We ran LAK on r2SCAN geometries on an O vacancy holding one H (charge 0; as H on metal; the missing O was bonded to 1 Ga and 3 Zn; nearest metals Zn at 1.6 Å, Ga at 1.9 Å, Zn at 2.3 Å, Zn at 2.3 Å and Ga at 3.2 Å) in amorphous GaZnO_x (Ga/Zn = 1/5) (remark: not checked against measurements; a learned potential made the glass; it may ionize in a larger cell; this form is never the stable one in HSE06) and found that its standard deviation of the whole ESR pattern from In, Ga and H hyperfine splittings is 112.8 mT, its standard deviation of the whole ESR pattern from In, Ga and H hyperfine splittings (without the nucleus that adds most) is 4.0 mT and its participation ratio of the spin (as a share of a cell of about 150 atoms) is 0.038.
When an O vacancy with one H 2.9 Å away (charge 0; as H on metal; the missing O was bonded to 2 In, 1 Ga and 1 Zn; the metals nearest to the vacant site are Ga at 1.6 Å, In at 2.2 Å, In at 2.3 Å, Zn at 2.4 Å and Ga at 3.2 Å) in In-Ga-Zn oxide (amorphous, 3:1:1 metal atomic ratio) is calculated with r²SCAN (remark: not checked against measurements; a learned potential made the glass; the structure isn't a minimum in HSE06; it may ionize in a larger cell; this form is never the stable one in HSE06), the standard deviation of the whole ESR pattern from In, Ga and H hyperfine splittings is 100.6 mT, the standard deviation of the whole ESR pattern from In, Ga and H hyperfine splittings (without the nucleus that adds most) is 15.3 mT and the participation ratio of the spin (as a share of a cell of about 170 atoms) is 0.034.
When an O vacancy holding one H (charge 0; as H on metal; the missing O was bonded to 1 Ga and 3 Zn; nearest metals Zn at 1.8 Å, Zn at 1.9 Å, Ga at 1.9 Å, Ga at 2.9 Å and Zn at 3.0 Å) in amorphous GaZnO_x (Ga/Zn = 1/1) is calculated with LAK on r2SCAN geometries (remark: not checked against measurements; a learned potential made the glass; it may ionize in a larger cell; this form is never the stable one in HSE06), the standard deviation of the whole ESR pattern from In, Ga and H hyperfine splittings is 158.9 mT, the standard deviation of the whole ESR pattern from In, Ga and H hyperfine splittings (without the nucleus that adds most) is 8.7 mT and the participation ratio of the spin (as a share of a cell of about 160 atoms) is 0.027.
When an O vacancy with one H 2.7 Å away (charge 0; as H on metal; the missing O was bonded to 1 In and 2 Zn; the metals nearest to the vacant site are In at 1.7 Å, Zn at 2.2 Å, Zn at 2.5 Å, Zn at 2.6 Å and Zn at 3.1 Å) in amorphous InZnO_x (In/Zn = 1/5) is calculated with r²SCAN (remark: not checked against measurements; a learned potential made the glass; this form is never the stable one in HSE06), the standard deviation of the whole ESR pattern from In, Ga and H hyperfine splittings is 426.4 mT, the standard deviation of the whole ESR pattern from In, Ga and H hyperfine splittings (without the nucleus that adds most) is 2.6 mT and the participation ratio of the spin (as a share of a cell of about 150 atoms) is 0.048.